Simulation summary

crystal; symmetry; case; functional; result
MgYPd2; P4/mmm; -; DFT-PBEsol; "density of states within about 0.2 eV of the Fermi level 0.399 states/eV per atom; mean Fermi velocity 6.613 10⁵ m/s; shear modulus (Hill average) 33.30 GPa; Young's modulus (Hill average) 89.92 GPa; elastic constant C11 122.7 GPa; elastic constant C12 85.24 GPa"
Pd3Zn2Al2(10-11) surface; R-3m; 10.8 Å slab; mTASK; density of states within about 0.2 eV of the Fermi level 0.282 states/eV per atom
Sr2ScZrO6(010) surface; P2_1/c; 5.8 Å slab; DFT-r2SCAN; density of states within about 0.2 eV of the Fermi level 0.954 states/eV per atom
YbAl2Ge2(0001) surface; P-3m1; 6.7 Å slab; DFT-PBEsol; density of states within about 0.2 eV of the Fermi level 2.629 states/eV per atom